First-principles data

| Crystal | Symmetry | System | Functional | Remark | Result |
|---|---|---|---|---|---|
| Co₂PtNi₃ intermetallic | #156 | -2.4% isotropic strain within the (0001) plane | EAM (force field) | - | E_strain 15.32 meV per atom; mean in-plane stress (negative in compression) -9.346 GPa |
| willemite-II silicon nitride | - | +1% isotropic strain within the (001) plane | DFT-PBEsol | - | E_strain 2.067 meV per atom; mean in-plane stress (negative in compression) 3.581 GPa |
| Na2ScInCl6 | R3 | +0.75% uniaxial strain along [1-100] | MACE-MPA-0 (machine-learned potential) | - | E_strain 0.073 meV per atom; uniaxial stress (+ tensile, − compressive) 0.111 GPa |
| 36H-silicon carbide | - | -2.25% isotropic strain within the (0001) plane | hybrid DFT (HSE06) | - | E_strain 21.54 meV per atom; mean in-plane stress (negative in compression) -15.56 GPa |
| La₅As₄Bi | #139 | under uniaxial strain of -3% in the [110] direction, other dimensions fixed | SevenNet-0 (machine-learned potential) | - | E_strain 11.96 meV per atom; uniaxial stress (+ tensile, − compressive) -4.351 GPa |
| W₂MoSe₆ (tungsten molybdenum selenide) | #187 | -1.5% isotropic strain within the (0001) plane | PET-MAD-S 1.6+D3(BJ) (machine-learned potential) | - | E_strain 6.287 meV per atom; mean in-plane stress (negative in compression) -3.234 GPa |
| CsNaMgPb intermetallic | #40 | under uniaxial strain of +1.5% in the [001] direction, other dimensions fixed | DFT-PBEsol | - | E_strain 0.611 meV per atom; uniaxial stress (+ tensile, − compressive) 0.374 GPa |
| Pb6S5Se | C2/m | +0.8% uniaxial strain along [100] | DFT-PBEsol | - | E_strain 0.312 meV per atom; uniaxial stress (+ tensile, − compressive) 0.504 GPa |
| K2NiF4-type Ca2GeO4 | I4/mmm | +0.5% uniaxial strain along [110] | vdW-DF-cx | - | E_strain 0.193 meV per atom; uniaxial stress (+ tensile, − compressive) 1.022 GPa |
| PbMn₂Cl₆ (lead manganese chloride) | #162 | uniaxially strained by +1% along [0001] | PET-OMat-S (machine-learned potential) | - | E_strain 0.208 meV per atom; uniaxial stress (+ tensile, − compressive) 0.254 GPa |
| NaBa₄Ta₃O₁₂ (sodium barium tantalum oxide) | #229 | strained +3% in shear between [110] and [001] | DFT-PBEsol | - | E_strain 3.060 meV per atom; shear component of the stress tensor 2.339 GPa |
| SnHf₄S₇Se₃ | #156 | uniaxially strained by +0.8% along [112̄0] | r2SCAN+D3(BJ) | - | E_strain 0.573 meV per atom; uniaxial stress (+ tensile, − compressive) 1.057 GPa |
| TiV3C3 | R3m | +3% biaxial strain in the (0001) plane | CHGNet 0.3.0 (machine-learned potential) | - | E_strain 17.93 meV per atom; mean in-plane stress (negative in compression) 9.036 GPa |
| Zn₂Cu₄SiGeSe₆Te₂ | #6 | strained +1.8% in shear between [010] and [100] | GAM | - | E_strain 0.647 meV per atom; shear component of the stress tensor 0.470 GPa |
| Mg3ZnPb2S4Se2 | P1 | +1.5% biaxial strain in the (001) plane | PET-OMat-S (machine-learned potential) | - | E_strain 1.826 meV per atom; mean in-plane stress (negative in compression) 0.734 GPa |
| Pb₃CdSe₄ (lead cadmium selenide) | #123 | -1% isotropic strain within the (100) plane | MACE-MPA-0 (machine-learned potential) | - | E_strain 1.444 meV per atom; mean in-plane stress (negative in compression) -0.814 GPa |
| AlBN₂ | #156 | +1.5% isotropic strain within the (0001) plane | DFT-PBEsol | - | E_strain 5.985 meV per atom; mean in-plane stress (negative in compression) 7.802 GPa |
| Mn₂Pt₅Co intermetallic | #156 | +3% isotropic strain within the (0001) plane | DFT-PBEsol | doubtful | E_strain 24.08 meV per atom |
| TiV2NiSi2 | R-3m | -1.5% biaxial strain in the (0001) plane | DFT-PBEsol | - | E_strain 3.728 meV per atom; mean in-plane stress (negative in compression) -2.274 GPa |
| α-oxygen (O) | - | under uniaxial strain of +2% in the [010] direction, other dimensions fixed | rVV10 | doubtful: a control may not isolate what it is meant to, or may not be quite as described | E_strain 3.498 meV per atom; uniaxial stress (+ tensile, − compressive) -0.001 GPa |
| TaTiSi₄ (tantalum titanium silicide) | #13 | -1.5% isotropic strain within the (100) plane | PET-OMat-S (machine-learned potential) | - | E_strain 7.580 meV per atom; mean in-plane stress (negative in compression) -5.748 GPa |
| HfZrSn₂S₈ (hafnium zirconium tin sulfide) | #10 | strained +6.75% in shear between [100] and [010] | PET-OMat-S+D3(BJ) (machine-learned potential) | - | E_strain 12.43 meV per atom; shear component of the stress tensor 2.685 GPa |
| Fe₂Ni₃Cu intermetallic | #123 | -0.75% isotropic strain within the (110) plane | SevenNet-0 (machine-learned potential) | - | E_strain 0.486 meV per atom; mean in-plane stress (negative in compression) -0.891 GPa |
| CdSc₂Zr intermetallic | #123 | +0.75% isotropic strain within the (001) plane | PET-OMat-S (machine-learned potential) | - | E_strain 0.533 meV per atom; mean in-plane stress (negative in compression) 0.508 GPa |
| Fe₄Co₃PdB₄ (iron cobalt palladium boride) | #38 | strained +3.6% in shear between [100] and [010] | PET-OMat-S (machine-learned potential) | - | E_strain 3.747 meV per atom; shear component of the stress tensor 3.562 GPa |
| Ag₂TeCl₆ | #148 | +1% isotropic strain within the (112̄0) plane | r2SCAN+D3(BJ) | - | E_strain 0.210 meV per atom; mean in-plane stress (negative in compression) 0.258 GPa |
| In5GaSb5As | P3m1 | +1.5% biaxial strain in the (0001) plane | DFT (r2SCAN) | - | E_strain 4.242 meV per atom; mean in-plane stress (negative in compression) 1.332 GPa |
| Mg2SeS | P-4m2 | -3% uniaxial strain along [100] | DFT (LDA) | - | E_strain 3.628 meV per atom; uniaxial stress (+ tensile, − compressive) -1.627 GPa |
| tetragonal barium titanate | - | uniaxially strained by -1.2% along [110] | rigid-ion Morse (force field) | doubtful | E_strain 1.380 meV per atom; uniaxial stress (+ tensile, − compressive) -2.864 GPa |
| CrCs₂ClBr₅ | #107 | +1.2% isotropic strain within the (001) plane | PET-OMat-S (machine-learned potential) | - | E_strain 0.220 meV per atom; mean in-plane stress (negative in compression) 0.074 GPa |
| MoO3-II | P21/m | +1.5% uniaxial strain along [100] | r2SCAN+rVV10 | - | E_strain 1.115 meV per atom; uniaxial stress (+ tensile, − compressive) 2.073 GPa |
| SnPb₄S₄Te | #107 | uniaxially strained by -0.5% along [100] | PET-OMAD-S (machine-learned potential) | - | E_strain 0.090 meV per atom; uniaxial stress (+ tensile, − compressive) -0.207 GPa |